Simulation summary

1. SnGe in I-4m2, #119: GFN1-xTB (tight binding) mean atomic volume 20 Å³ per atom
2. zinc-blende CdTe in F-43m: optB86b-vdW bulk modulus B 39 GPa; vs experimental value: bulk modulus = 42 GPa (cubic ZnS type, mean cation polyhedral modulus, equals crystal's by symmetry)